Calculated properties

Q: What does r²SCAN+U give for Li7PuO6 (R3)?
A: The enthalpy of formation is -2.3 eV atom⁻¹.